Ti2Ru3Ga (101) (P4/mmm) (11.5 Å slab) was studied in r2SCAN, where its work function equals 3.66 eV.
Within PBEsol, the point defect Fe_{Cr} in Cr2B (I4/mcm) (1 out of 16) is found to have a density of states within about 0.4 eV of the Fermi level of 0.823 states/eV per atom.
Rb2PdH4 (P42/mnm) was studied in PBEsol+DMFT, where its computed band gap equals 3.35 eV.
Within r2SCAN, the point defect C_{O} in La2Sc4Ge3O2 (I4/mmm) (1 out of 6) is found to have a substitution energy of 5.42 eV.
Within PBEsol, a neutral Sb vacancy (site 2 of 2) in In7PAs4Sb2 (P1) (28-atom cell, from the pure elements) is found to have a defect formation energy of 2.10 eV.
hexagonal ZrPt3 was studied in PBEsol, where its density of states within about 0.4 eV of the Fermi level equals 0.212 states/eV per atom.
The point defect Ga_{Al} (12-fold site) in HfFe4Al8 (I4/mmm) (1 out of 32) was studied in PBEsol+DMFT, where its largest lasting moment of a d shell in the paramagnet equals 0.899 μB and its largest instantaneous moment of a d shell equals 1.863 μB.
Ag4CuAuV2Te8 (I-4m2) was studied in BEEF-vdW (remark: doubtful: it includes the strain energy of another functional's geometry), where its energy of formation equals -0.14 eV/atom.